Calculations on CaIr2In5 (Immm) with r2SCAN meta-GGA yield a wavelength (dip in reflectance) of 390 nm and a reflectance (dip in reflectance) of 42 %.

With r2SCAN+rVV10, we obtain for La4ZrN4 (R-3m) a wavelength (dip in reflectance) of 540 nm and a reflectance (dip in reflectance) of 14 %.

With r2SCAN meta-GGA, we obtain for SrRhPtSi2 (I-4m2) a wavelength (dip in reflectance) of 420 nm and a reflectance (dip in reflectance) of 38 %.

With r2SCAN+rVV10, we obtain for SnGeTe3 (P-31m) a wavelength (dip in reflectance) of 550 nm and a reflectance (dip in reflectance) of 36 %.

With r2SCAN meta-GGA, we obtain for Zr3Ru2Zn (P4/mmm) a wavelength (dip in reflectance) of 400 nm and a reflectance (dip in reflectance) of 45 %.

Calculations on ScHf3Ni2 (Pmc2_1) with r2SCAN meta-GGA yield a wavelength (dip in reflectance) of 440 nm and a reflectance (dip in reflectance) of 44 %.

Calculations on Ca2AuZn3Al4 (P-4m2) with r2SCAN meta-GGA yield a wavelength (dip in reflectance) of 630 nm and a reflectance (dip in reflectance) of 52 %.

With r2SCAN+rVV10, we obtain for Ca2Au2Bi (Cmmm) a wavelength (dip in reflectance) of 520 nm and a reflectance (dip in reflectance) of 41 %.

With r2SCAN+rVV10, we obtain for LaY2Sb3 (Immm) a wavelength (dip in reflectance) of 450 nm and a reflectance (dip in reflectance) of 38 %.

Calculations on HfNiCu (I4mm) with r2SCAN meta-GGA yield a wavelength (dip in reflectance) of 440 nm and a reflectance (dip in reflectance) of 44 %.

With r2SCAN meta-GGA, we obtain for Mg6IrGa2 (P-62m) a wavelength (dip in reflectance) of 440 nm and a reflectance (dip in reflectance) of 62 %.

With r2SCAN+rVV10, we obtain for La3AlO (Pm-3m) a wavelength (dip in reflectance) of 540 nm and a reflectance (dip in reflectance) of 59 %.